First-principles data

## NiErAs [P63/mmc]
DFT-r2SCAN results
remark: 4f moments left out
total magnetic moment per atom: 0.00 Bohr magnetons per atom